Computed values

Compound & Case & Method & Remark & Transition level above valence band of In0.5Ga0.5As (+1/0) [eV] \\
\hline
As dangling bond (backed by two Ga and one In) with Se in place of the As near the interface of Al2O3 on In0.5Ga0.5As(110) & In$_{0.5}$Ga$_{0.5}$As side, 0.6 Å from interface 1, i.e. the upper (110) face of In$_{0.5}$Ga$_{0.5}$As meeting Al$_{2}$O$_{3}$ & DFT-HSE06 & one site in one model; one charge is only metastable; this method missed its lab check & -0.15 \\